Simulation summary

At the r²SCAN level, VSi2C3 (space group Cmc21, No. 36) (on the lattice of MoSi2C3) shows a mean nearest-neighbour (NN) spacing of 1.911 Å and a ⟨dNN⟩ (V site, 4-fold coordination) of 2.019 Å.
According to r²SCAN, Y3Pd2Mg (space group P4/mmm, No. 123) (on the lattice of Y3Pd2Al) has a mean nearest-neighbour (NN) spacing of 3.021 Å and a ⟨dNN⟩ (Mg site, 14-fold coordination) of 3.374 Å.
At the r²SCAN level, WMo11 (space group Immm, No. 71) (+5.4% shear strain between [001] and [010]) shows a mean nearest-neighbour (NN) spacing of 2.662 Å, a shortest center-to-vertex distance in the W coordination polyhedron of 2.669 Å and a longest W–neighbour distance in the first coordination sphere of 2.802 Å.
At the r²SCAN level, HfRh2P2 (space group P-3m1, No. 164) (on the lattice of HfCo2P2) shows a mean nearest-neighbour (NN) spacing of 2.276 Å and a ⟨dNN⟩ (Rh site, 4-fold coordination) of 2.247 Å.